Calculated properties

With transition-state theory on r2SCAN+rVV10, we obtain for the reaction O-H* + SnCl4 → O-SnCl3* + HCl on amorphous HfO2 with 6.7 OH/nm² (lateral cell area 1.19 nm², under 10 Pa of gas) (remark: this method missed its lab check on sticking probabilities; a lower path may exist; one patch of a glass that a learned potential made; the saddle may be that of another motion) an Arrhenius activation energy of the reaction from the adsorbed state at 250 °C of 1.43 eV, a log10 A (s⁻¹), reaction from the adsorbed state, 250 °C of 13.7, a log10 of the surface reaction rate constant relative to the adsorbed state, k in s⁻¹, T = 250 °C of 0.0, a base-10 logarithm of the reverse rate coefficient in s⁻¹ at 250 °C of 12.6 and a log10 of the fraction of impinging molecules that react at 250 °C of 0.0.

With HSE06 on r2SCAN geometries, we obtain for an O atom (bonded to 2 In and 1 Ga; 3.24 Å from the defect) at interstitial H (charge -1; as a hydroxyl; nearest metals Zn at 2.3 Å, Ga at 2.3 Å, In at 2.6 Å, In at 2.8 Å and In at 2.8 Å) in low-density amorphous InGaZnO4 (4.75 g/cm³) (remark: such values missed their lab check; a learned potential made the glass; it may ionize in a larger cell; metals trap two of the electrons, and in HSE06 such forms are almost never as stable as charge +1; includes a lasting rearrangement of the glass) a ¹⁷O C_Q of 5.00 MHz.